## the gas-phase dissociative ionization e⁻ + Hf(MeCp)2Me → Hf(MeCp)2 + CH3⁺ + 2 e⁻
r²SCAN-D4//ωB97X-D3(BJ) results
remark: not checked against measurements; a ground state's spin is unsure
thermochemical threshold energy at 0 K: 13.21 eV

## α-Al2O3 [R-3c], vacancy of O, in its lowest form at each charge
HSE06 results
remark: not checked against measurements
change in formation energy at a hydrostatic volume change of -1.5% (charge +2, Fermi level at the valence band top): 93 meV
change in formation energy at a hydrostatic volume change of +1.5% (charge +2, Fermi level at the valence band top): -97 meV
change in formation energy at -2% biaxial strain in the (001) plane (charge +2, Fermi level at the valence band top): 287 meV
change in formation energy at +2% biaxial strain in the (001) plane (charge +2, Fermi level at the valence band top): 73 meV
change in formation energy at -1% strain under uniaxial stress along [100] in the most favourable orientation (charge +2, Fermi level at the valence band top): 51 meV
change in formation energy at +1% strain under uniaxial stress along [100] in the most favourable orientation (charge +2, Fermi level at the valence band top): 5 meV

## gaseous Ta(SiCl3)Cl4, name: tetrachloro(trichlorosilyl)tantalum
ωB97X-D3(BJ) results
zero-point energy: 0.327 eV

## Ir(111): cyclo[CH(O)CH2CH2CHCHCH2CH2CH]* → cyclo[CCH(O)CH2CH2CHCHCH2CH2]* + H*
RPBE//rev-vdW-DF2 results
activation barrier from the adsorbed reactant: 0.28 eV

## non-crystalline Si3N4 with 4.3 surface NH2 and 4.3 surface NH per square nanometer, reaction Ru(tmm)(CO)3 → Ru(tmm)(CO)2* + CO (Ru(tmm)(CO)3 = tricarbonyl(trimethylenemethane)ruthenium) at a full inhibitor layer of acetic acid (bound by AcOH + NH2* → C2H3O2* + NH3; 4.3 per nm²), 1.16 nm² cell
r²SCAN+rVV10 results
remark: not checked against measurements; a spectator ligand has slipped on or left its metal; from a constrained structure, not a true saddle; its edge-sharing tetrahedra may be unusually reactive; one patch of a glass that a learned potential made; the constraint may raise the top; the slab has a lower form; the true top may be higher
transition-state energy (relative to the separated reactants): 1.70 eV
activation barrier (from the adsorbed state): 2.35 eV
shift of the transition-state energy by the inhibitor (inhibited less uninhibited surface, each at its best site): 0.78 eV

## the gas-phase dissociative ionization e⁻ + BH(OtBu) → B(OtBu)⁺ (as loosely held pieces) + H + 2 e⁻
ωB97M-V//ωB97X-D3(BJ) results
remark: not checked against measurements
thermochemical threshold energy at 0 K: 10.43 eV

## reaction Al(acac)(CH3)2* → Al(acac)(CH3)* + CH3* on Mo(111), acac: acetylacetonate
RPBE//rev-vdW-DF2 results
remark: this method puts whole depositions too far uphill
reaction energy (each species adsorbed separately): -0.51 eV

## wurtzite AlN, B-O pair (B_{Al}–O_{N}), charge +1, Cs symmetry, atom: the defect's O, with 3 Al as neighbours
r2SCAN results
on-site force constant (stiffest axis, with all other atoms held): 21.2 eV/Å²
on-site force constant (middle axis, with all other atoms held): 19.6 eV/Å²
on-site force constant (softest axis, with all other atoms held): 8.21 eV/Å²

## amorphous In-Zn oxide (In:Zn = 1:1), O atom (bonded to 2 In and 1 Zn; 2.87 Å from the defect) at an O vacancy (charge 0; the missing O was bonded to 4 In; nearest metals In at 1.7 Å, In at 2.2 Å, In at 2.3 Å, In at 2.6 Å and Zn at 3.1 Å)
r2SCAN results
remark: not checked against measurements; a learned potential made the glass; includes a lasting rearrangement of the glass; with the core hole its sign may differ
initial-state O 1s binding-energy shift (relative to its element's mean in the defect-free film): -0.59 eV
initial-state O 1s binding-energy shift (relative to the same atom without the defect): -0.11 eV

## CuAu-ordered Ga0.5Al0.5As, Ar in an interstitial position, an ordered alloy
r2SCAN results
Bader charge of the Ar atom (defect charge 0): -0.21 e

## homogeneous gas reaction in which WOCl4 and Al(C2H5)3 swap ligands to yield WO(C2H5)Cl3 and Al(C2H5)2Cl
PW6B95-D3(BJ)//ωB97X-D3(BJ) results
remark: not checked against measurements
reaction enthalpy at 298 K: -85.7 kJ/mol

## dissociation of adsorbed MoO(NH2)Cl4 into adsorbed MoO(NH2)Cl3 and Cl on Mo/N-terminated β-Mo2N(001)
harmonic transition-state theory on optB88-vdW//rev-vdW-DF2 results
remark: the same calculation in rev-vdW-DF2 missed its lab check on barriers
log10 of the forward rate constant in s⁻¹ (200 °C): 12.1
log10 of the forward rate constant in s⁻¹ (300 °C): 12.2
log10 of the forward rate constant in s⁻¹ (400 °C): 12.3
log10 of the backward rate constant in s⁻¹ (300 °C, per site at unit coverages): -10.2

## Sc4NCl6 [Pbam], r2SCAN structure, axes c < a < b
r2SCAN results
ballistic conductance per area (across the (111) plane): 0.279 ×10¹⁵ S/m²

## amorphous In-Ga-O with In:Ga = 3:1, In atom (bonded to 5 O at 2.09 to 2.27 Å), defect-free, quenched sample 1
r2SCAN results
remark: such values missed their lab check, which had only other elements; a learned potential made the glass
quadrupole coupling C_Q of ¹¹⁵In: -179 MHz
field-gradient asymmetry η: 0.88

## Ru [Fm-3m], substitutional Ti solute on the Ru site at a coherent (111) twin boundary
PBEsol on r²SCAN geometries results
remark: not checked against measurements
segregation energy (on the site nearest the fault plane, negative if bound): 0.003 eV
segregation energy (on the lowest site near the fault, negative if bound): -0.075 eV

## GaN(0001) fully covered by OH and H2O in a 3:1 ratio, one per top Ga site, (dimethylamino)trimethylsilane adsorbed, 1.05 nm² cell
rev-vdW-DF2//r²SCAN+rVV10 results
remark: not checked against measurements; the polar slab has an unscreened field; the slab has a lower form
molecular adsorption energy (negative if bound): -0.57 eV

## iPr-amd adsorbed on Al/Co-terminated CoAl(110), iPr-amd: N,N'-diisopropylacetamidinate
rev-vdW-DF2 results
net Bader charge on the adsorbate: -1.22 e
work function change on adsorption (one adsorbate per 1.6 nm²): -0.89 eV
highest harmonic wavenumber of the adsorbate: 3072 cm-1

## interstitial H near the a-ZrO2/a-SiO2 interface, 0.8 Å into the amorphous SiO2 from interface 1, bonded to 1 O at charge +1, bonded to 1 Zr at charge -1, Fermi level at the VBM of amorphous ZrO2, against H2 molecules
HISS results
remark: one site in one model; the H stays a proton, with its electrons on the stack's own atoms; not converged with the cell's size; not checked against measurements
formation energy (charge 0): 1.62 eV

## amorphous In-Ga-Zn-O (In:Ga:Zn = 2:2:1), In atom (bonded to 6 O; to 4 O without the defect; 2.77 Å from the defect) at interstitial H (charge -1; as a hydroxyl; nearest metals Zn at 2.4 Å, Zn at 2.5 Å, In at 2.8 Å, In at 2.9 Å and In at 2.9 Å)
LAK on r²SCAN geometries results
remark: such values missed their lab check, which had only other elements; a learned potential made the glass; metals trap two of the electrons, and in HSE06 such forms are almost never as stable as charge +1; includes a lasting rearrangement of the glass
quadrupole coupling C_Q of ¹¹⁵In: -338 MHz

## amorphous In-Ga-Zn-O (In:Ga:Zn = 3:1:1), O atom (bonded to 2 In, 1 Ga and 1 Zn at 1.97 to 2.27 Å), defect-free, quenched sample 1
HSE06 on r²SCAN geometries results
remark: such values missed their lab check; a learned potential made the glass
quadrupole coupling C_Q of ¹⁷O: 1.20 MHz

## W at the Σ5 (210)[001] symmetric tilt grain boundary of Rh (fcc), substituting for Rh, 3.1 solute atoms per nm²
r²SCAN + Landauer transport results
remark: this method missed its lab check on pure metals' clean boundaries; may not be converged
specific resistance added to the clean boundary's: 0.156 fΩ m²
specific resistance: 0.465 fΩ m²
mean electron reflection probability: 52.3 %
Landauer conductance per area: 1.124 ×10¹⁵ S/m²

## bare monoclinic HfO2(-111), band of the Mo-O stretch of O bonded to Hf and Mo (the higher in wavenumber of 2 such; one mode per cell) at the reacting site after the step MoO2Cl2 → MoO2Cl* + Cl*, 1.3 nm² cell
PBEsol results
remark: the product may have lower forms
mean length of the stretching bonds: 1.724 Å

## amorphous In-Ga-Zn oxide (In:Ga:Zn = 1:3:2), O atom (bonded to 1 In and 2 Ga; 3.97 Å from the defect) at an O vacancy (charge +2; the missing O was bonded to 2 In and 2 Zn; nearest metals In at 2.0 Å, In at 2.2 Å, Zn at 2.7 Å, Zn at 3.2 Å and Zn at 3.7 Å)
r2SCAN results
remark: such values missed their lab check; a learned potential made the glass
quadrupole coupling C_Q of ¹⁷O: 2.11 MHz
field-gradient asymmetry η: 0.22

## rutile TiO2 [P42/mnm], Ag in an interstitial position
DD-RSH-CAM results
remark: a lower state may be missing; the guest may have taken a host atom's site; this method missed its lab check on levels
zero phonon line (electron capture at charge +2): 2.38 eV
relaxation energy (electron capture at charge +2): 1.01 eV
mean phonon energy (electron capture at charge +2): 68 meV
lower bound on the Huang Rhys factor (electron capture at charge +2): 14.8
classical barrier to nonradiative capture (electron capture at charge +2): 0.47 eV
emission peak if radiative (electron capture at charge +2): 1.38 eV